First-principles data

DFT (r2SCAN) predicts that the (215) face of Sc4TaRu5 in P4/mmm has a specific surface energy of 2.40 J/m2.
DFT (r2SCAN) gives the (100) face of Ho2WO6 in P2/c a specific surface energy of 1.30 J/m2.
DFT (r2SCAN) predicts that the (111) surface of pyrochlore Bi2Sn2O7 in Fd-3m (remark: may be polar) has a specific surface energy of 1.31 J/m2.
DFT (r2SCAN) gives the (1-10) face of LuY17Bi6O36 in P1 (remark: may be polar) a specific surface energy of 1.11 J/m2.
DFT (r2SCAN) gives the (21-31) surface of Ba8La15LuO32 in R-3m a specific surface energy of 0.93 J/m2.
r2SCAN+rVV10 predicts that the (311) surface of Zr2TiO6 in Pbcn has a specific surface energy of 1.45 J/m2.
DFT (r2SCAN) gives the (20-1) face of CrHf15O32 in Cm a specific surface energy of 1.34 J/m2.
DFT (r2SCAN) predicts that the (130) surface of LuMoO4 in C2/c has a specific surface energy of 1.12 J/m2.